formula, space group, method, compression modulus [GPa]
MnRhZn, Cm, DFT (r2SCAN), 149
silver(II) fluorosulfate (AgS2O6F2), P2_1/c, DFT (r2SCAN), 18
IO2, P21/c, r2SCAN+rVV10, 31
ScNi5B2, Immm, DFT (r2SCAN), 213
BaErCuSe3, Cmcm, r2SCAN+rVV10, 55
ScRhIr2B, P4/mmm, DFT (r2SCAN), 242
Sr2MgSbO6, Fm-3m, DFT (r2SCAN), 132
Y2ScAlS6, R3, DFT (r2SCAN), 79
SrCuIn3, I4mm, DFT (r2SCAN), 53
Mg5Zr7, Cm, DFT (r2SCAN), 66
Y6ZrS8, Fm-3m, DFT (r2SCAN), 89
Ca6IrTe2, P-62m, r2SCAN+rVV10, 39
InV2O6, P-1, r2SCAN+U, 142
L11 PtAg, -, DFT (r2SCAN), 182
Mn3CrTe8, R-3m, r2SCAN+rVV10, 31
LaMg2InGe, I4mm, DFT (r2SCAN), 57